## tetragonal LiLa₂Rh₄P₃ (space group P-4m2, No. 115)
r2SCAN meta-GGA results
interband ε2 (0.5 eV): 29
interband ε2 (0.75 eV): 31
interband ε2 (1 eV): 31
interband ε2 (1.25 eV): 30
interband ε2 (1.5 eV): 24
interband ε2 (2 eV): 14

## orthorhombic Ca₂Pd₅Zn₅ (space group Pmmm, No. 47)
r2SCAN meta-GGA results
interband ε2 (3 eV): 7.5
interband ε2 (5 eV): 4.5

## monoclinic Ca₂Ni₂Sn (space group C2/c, No. 15)
r2SCAN meta-GGA results
interband ε2 (3 eV): 9.3
interband ε2 (5 eV): 5.3

## trigonal HfFe₂P₂ (space group P-3m1, No. 164)
r2SCAN meta-GGA results
interband ε2 (0.5 eV): 52
interband ε2 (0.75 eV): 39
interband ε2 (1 eV): 30
interband ε2 (1.25 eV): 26
interband ε2 (1.5 eV): 26
interband ε2 (2 eV): 15

## monoclinic ZrTeS (space group Pm, No. 6)
r2SCAN+rVV10 results
interband ε2 (3 eV): 7.8
interband ε2 (5 eV): 8.4

## monoclinic Sc₄BBr₅ (space group C2/m, No. 12)
r2SCAN meta-GGA results
interband ε2 (0.5 eV): 5.1
interband ε2 (0.75 eV): 0.40
interband ε2 (1 eV): 0.60
interband ε2 (1.25 eV): 0.77
interband ε2 (1.5 eV): 3.0
interband ε2 (2 eV): 5.6

## trigonal BaAcPd₂P₂ (space group P-3m1, No. 164)
r2SCAN meta-GGA results
interband ε2 (0.5 eV): 17
interband ε2 (0.75 eV): 14
interband ε2 (1 eV): 11
interband ε2 (1.25 eV): 4.5
interband ε2 (1.5 eV): 5.7
interband ε2 (2 eV): 13

## hexagonal CaY₂Al₆ (space group P6/mmm, No. 191)
r2SCAN meta-GGA results
interband ε2 (3 eV): 15
interband ε2 (5 eV): 5.7

## rhombohedral AuBi₂Te (space group R-3m, No. 166)
r2SCAN+rVV10 results
interband ε2 (3 eV): 5.7
interband ε2 (5 eV): 2.8

## tetragonal Mg₄ZnIn₃ (space group P4/mmm, No. 123)
r2SCAN meta-GGA results
interband ε2 (3 eV): 7.3
interband ε2 (5 eV): 1.2

## orthorhombic Sr₃Ni₂Ga₃ (space group Cmcm, No. 63)
r2SCAN meta-GGA results
interband ε2 (3 eV): 7.6
interband ε2 (5 eV): 3.7

## tetragonal TiPt₁₂Zn₃ (space group P4/mmm, No. 123)
r2SCAN meta-GGA results
interband ε2 (0.5 eV): 52
interband ε2 (0.75 eV): 55
interband ε2 (1 eV): 39
interband ε2 (1.25 eV): 36
interband ε2 (1.5 eV): 33
interband ε2 (2 eV): 38